Computed values

Compound & Symmetry & Theory & Result \\
\hline
Ga2AlAsSb2 & P1 & r2SCAN & median energy of the optical transitions 3.712 eV \\
PtTiHf$_{2}$S$_{8}$ & P2/m & PBEsol0 & median energy of the optical transitions 5.096 eV \\
LaLuW3O12 & Cc & r2SCAN & median energy of the optical transitions 8.409 eV; energy of mixing from La2W3O12 and Lu2W3O12 in the C2/c structure 10.21 meV/atom \\
Ir₂BiSbSe₂ & No. 4 & HSEsol & median energy of the optical transitions 3.714 eV \\
lutetium niobate & I4$_{1}$/amd & PBEsol & median energy of the optical transitions 8.033 eV; hole mass (harmonic mean over directions) 1.452 m_e \\
ZnCu$_{2}$SiS$_{2}$Te$_{2}$ & Fmm2 & PBEsol & median energy of the optical transitions 3.823 eV \\
SrZrO3 & Pmc21 & TASK & median energy of the optical transitions 10.34 eV \\
2H-silicon carbide & - & r2SCAN & median energy of the optical transitions 7.981 eV \\
Ga$_{4}$Al$_{2}$AsP$_{5}$ & P1 & B1WC & median energy of the optical transitions 5.376 eV \\
Ag$_{2}$GeS$_{3}$ & Cmc2$_{1}$ & HSE06 & median energy of the optical transitions 6.524 eV \\
Ag3TeS3F & R3m & TASK & median energy of the optical transitions 5.837 eV \\
VTaO$_{5}$ & P4/n & RS-DDH & median energy of the optical transitions 7.409 eV \\
ilmenite CdTiO3 & R-3 & PBEsol & median energy of the optical transitions 6.051 eV \\
Sb$_{4}$As$_{2}$S$_{3}$Se$_{6}$ & P$\bar{1}$ & HSE06+D3(BJ) & median energy of the optical transitions 2.826 eV \\
Cd$_{3}$Mg$_{2}$SSe$_{4}$ & Cm & mBJ & median energy of the optical transitions 6.697 eV \\
VS$_{2}$H & R3m & HSE06+D3(BJ) & median energy of the optical transitions 4.499 eV \\
Mg$_{2}$AsP$_{7}$ & P1 & r²SCANh & median energy of the optical transitions 5.277 eV \\
NaK$_{3}$H$_{4}$S$_{4}$ & P1 & G0W0+BSE & median energy of the optical transitions 8.537 eV \\
sinoite (disilicon dinitride oxide) & - & LAK & median energy of the optical transitions 12.08 eV \\
SrPb3Ba2B2N6 & I4mm & HSE06 & median energy of the optical transitions 4.318 eV \\
TiZr$_{2}$HfSi$_{4}$O$_{16}$ & P$\bar{4}$m2 & MN15-L & median energy of the optical transitions 10.03 eV \\
KCs$_{3}$Te$_{2}$Cl$_{8}$I$_{4}$ & P$\bar{4}$m2 & HSE06 & median energy of the optical transitions 5.523 eV \\
Zr$_{4}$CaSr$_{3}$O$_{12}$ & Pm & DD-r²SCANH & median energy of the optical transitions 11.07 eV \\
CaLiSb & Pnma & v2-sregTM & median energy of the optical transitions 3.353 eV \\
Ba2SnTeS6 & Pmn21 & PBEsol & median energy of the optical transitions 3.862 eV; energy of mixing from BaTeS3 and BaSnS3 in the Pnma structure 23.28 meV/atom; hole mass (harmonic mean over directions) 0.859 m_e \\
SrBa$_{7}$Ge$_{4}$As$_{8}$ & P1 & HSE06 & median energy of the optical transitions 3.685 eV \\
TiCu$_{3}$LiTe$_{4}$ & P$\bar{4}$3m & MS-B86bl & median energy of the optical transitions 3.463 eV \\
stannite HgCu$_{2}$GeS$_{4}$ & I$\bar{4}$2m & HSE12 & median energy of the optical transitions 5.686 eV \\
MgTeO$_{4}$ & F$\bar{4}$3m & PBEsol & median energy of the optical transitions 8.234 eV \\
Sr2MgH6 & P-3m1 & LDA & median energy of the optical transitions 5.468 eV \\
Ga$_{3}$AlSe$_{2}$S$_{2}$Te$_{2}$ & P1 & r2SCAN & median energy of the optical transitions 5.548 eV; energy of mixing from Ga2SeSTe and Al2SeSTe in the Cc structure -3.284 meV/atom \\
VNbLu$_{2}$O$_{8}$ & I$\bar{4}$m2 & PBEsol & median energy of the optical transitions 7.487 eV; energy of mixing from LuVO4 and LuNbO4 in the I41/amd structure 1.325 meV/atom; hole mass (harmonic mean over directions) 6.031 m_e \\